Within r²SCAN+rVV10, a bilayer of WSSe (S-W-Se from the bottom) on WSSe (Se-W-S from the bottom) with its upper layer shifted 5/12 of the cell's long diagonal from AbA AbA stacking (at -4% biaxial strain, sites lettered from the bottom, anions in capitals, AbA BcB is at 1/3) (remark: not checked against measurements) is found to have an energy relative to AbA BcB stacking of 7.35 meV per unit cell, an interlayer spacing between the facing atomic planes of 3.207 Å and an electrostatic potential step (vacuum above minus below) of -33.4 mV.
Within r²SCAN ΔSCF on HSE06 geometries, a Si atom (bonded to 1 H at 1.48 Å, 1 N at 1.71 Å and 2 Si at 2.32 to 2.33 Å; bonded to the added H; 1.3 Å into the Si from the interface) at interstitial H (charge +1; 0.1 Å into the Si from the interface) in a stack of Si4O5N2 on (001)-oriented Si (remark: atoms' shifts narrowly missed their lab check; one small model of the interface; includes a wider rearrangement of the stack; atoms move off their sites; the frozen core made Si's shifts 12% too large in test molecules) is found to have a core-level Si 2p binding-energy shift (relative to the same atom without the defect) of -0.63 eV.